| crystal | symmetry | system | functional | remark | result | experiment |
|---|---|---|---|---|---|---|
| In$_2$Sc$_2$YN$_5$ | C2/m, no. 12 | (100)-oriented surface, slab thickness = 9.5 Å | rVV10 | doubtful: it includes the strain energy of another functional's geometry | E$_{surf}$ 2.25 J/m^2 | - |
| TaSi | P6$_3$/mmc, no. 194 | - | PET-OMat-S (machine-learned potential) | - | formation energy 0.25 eV per atom | - |
| TiHfCN | P4mm | Zr substituting for Hf (next to 4 C and 2 N), 25% Zr | PBEsol | - | DOS within ~0.4 eV of E$_F$ 0.264 states/eV per atom | - |
| AlGa$_2$PSb$_2$ | P3m1, no. 156 | (11$\bar{2}$0)-oriented surface, slab thickness = 4.2 Å | PBEsol | - | electron affinity χ 3.81 eV | - |
| ScInSe3 | P3m1 | sheet, 1 layer | r2SCAN+D3(BJ) | doubtful | electron affinity χ 3.80 eV | - |
| Ga$_3$SeS$_2$ | C2/m, no. 12 | sheet, 1 ML | PBE+D3(BJ) | - | average distance from each atom to its closest neighbor 2.382 Å; thickness excluding van der Waals radii 4.945 Å; lattice parameter along the a axis 3.676 Å; b 19.06 Å | - |
| Ga$_3$PAs$_2$ | P3m1, no. 156 | neutral V$_\text{As}$ (site 2 of 2), 24-site supercell | WC | doubtful | total magnetization of the cell 0.488 μB; maximum site-projected spin moment 0.039 μB | - |
| ordered Zr$_{0.5}$Hf$_{0.5}$O$_2$ | I$\bar{4}$m2, no. 119 | Bi$_\text{Hf}$, 1 of 5 replaced | vdW-DF-cx | - | total magnetization of the cell 1 μB; maximum site-projected spin moment 0.164 μB | - |
| W2MoGeSi5 | Cm | (010) surface, 4.6 Å film | r2SCAN | - | DOS within ~0.2 eV of E$_F$ 0.486 states/eV per atom | - |
| L10 CuAu | P4/mmm, no. 123 | (110)-oriented surface, slab thickness = 6.0 Å | PBEsol | - | E$_{surf}$ 1.43 J/m^2 | - |
| Co$_2$Hf | Fd$\bar{3}$m, no. 227 | neutral Co$_\text{Hf}$, 24-site supercell, μ_Hf at the Hf-rich limit | PET-OMat-S (machine-learned potential) | - | E$_{form}$ 1.55 eV | - |
| SnGeS2Se2 | Pm | - | PET-MAD-S 1.6+D3(BJ) (machine-learned potential) | - | atomic volume 22.8 Å3/atom | - |
| 2H-MoTe2 | P63/mmc | sheet, 1 layer | GLLB-SC | - | directional harmonic mean hole mass ⟨1/m$_h$*⟩⁻¹ 0.666 m_0 | - |
| ZnBeO$_2$ | I$\bar{4}$2d, no. 122 | (110)-oriented surface, slab thickness = 4.5 Å | HSE06@PBE | - | electron affinity χ 3.17 eV | - |
| Na$_2$KCl$_3$ | Immm, no. 71 | (010)-oriented surface, slab thickness = 11.8 Å | HSE06 | - | theoretical direct band gap 6.226 eV | - |
| GaRbF$_4$ | I$\bar{4}$m2, no. 119 | (100)-oriented surface, slab thickness = 7.4 Å | PBE | - | theoretical direct band gap 5.248 eV | - |
| BaSrNb2O6 | P4/mmm | neutral Nb vacancy, 30-atom cell, from the pure elements | r2SCAN | doubtful: it includes the strain energy of another functional's geometry | E$_{form}$ 2.46 eV | - |
| ordered K$_{0.5}$Li$_{0.5}$AuS | Amm2, no. 38 | (010)-oriented surface, slab thickness = 8.8 Å | PBE | doubtful: the cells may differ in a second way, such as a distortion that only some of them made, so their differences needn't come from the stated change | average distance from each atom to its closest neighbor 2.489 Å; separation of the film's two opposite outermost atomic planes 6.599 Å; shortest interatomic contact 2.316 Å | - |
| Pb$_2$Pd | I4/mcm, no. 140 | Au$_\text{Pd}$, 1 of 8 replaced | PBE | - | lattice parameter along the a axis 7.076 Å; cell length c 5.929 Å; average distance from the impurity site to the 10 nearest atoms 3.067 Å; volumetric strain based on volume per atom 1.421 % | - |
| Li3GaAl2O6 | C2/m | Pb substituting for Al, 1 in 6 | PBE | - | total magnetization of the cell 0.932 μB; maximum site-projected spin moment 0.229 μB | - |
| Ta$_2$S$_5$ | C2/m, no. 12 | - | SCAN | doubtful: it includes the strain energy of another functional's geometry | formation energy -0.91 eV per atom | - |
| Al$_2$CuAg | R3m, no. 160 | (11$\bar{2}$0)-oriented surface, slab thickness = 4.3 Å | PBE | - | average distance from each atom to its closest neighbor 2.538 Å; separation of the film's two opposite outermost atomic planes 2.888 Å; shortest interatomic contact 2.416 Å | - |
| GaAl$_5$P$_2$As$_4$ | Cm, no. 8 | - | PET-OMat-S (machine-learned potential) | - | atomic volume 22.6 Å3/atom | - |
| β-Si3N4 | P63/m | - | r2SCAN | - | theoretical max. energy gap near E$_F$ 4.971 eV; theoretical gap between the highest occupied and lowest unoccupied levels 4.971 eV | Si3N4 (amorphous): band gap 5.0 eV (stoichiometric) |
| rocksalt BaTe | - | neutral V$_\text{Ba}$, 32-site supercell | LDA | - | average outward displacement of the defect's nearest neighbors 0.080 Å; largest displacement magnitude among host-lattice atoms 0.080 Å | - |
| AlCoLiNaO$_4$ | Cm, no. 8 | - | PBEsol | - | atomic volume 8.8 Å3/atom | - |
| NiCo$_3$Pd$_2$O$_6$ | C2/m, no. 12 | (100)-oriented surface, slab thickness = 21.4 Å | optB86b-vdW | doubtful: it includes the strain energy of another functional's geometry | E$_{surf}$ 1.41 J/m^2 | - |
| SnO2 | P42/nmc | neutral O vacancy, 24-atom cell | PBE | - | average outward displacement of the defect's nearest neighbors -0.237 Å; largest displacement magnitude among host-lattice atoms 0.242 Å | - |
| CoNiGeSi | P21 | (001) surface, 13.6 Å film | PET-OMat-S (machine-learned potential) | - | E$_{surf}$ 1.23 J/m^2 | - |
| Mo$_2$W$_5$ | C2/m, no. 12 | - | PET-OMat-S (machine-learned potential) | - | formation energy -0.01 eV per atom | - |
| MoTi | P2$_1$/m, no. 11 | - | PET-MAD-S 1.6 (machine-learned potential) | - | formation energy -0.13 eV per atom | - |
| ordered Si$_{0.875}$Ge$_{0.125}$ | P$\bar{4}$3m, no. 215 | P$_\text{Ge}$, 1 of 4 replaced | PET-OMat-S (machine-learned potential) | - | substitution energy -0.01 eV | - |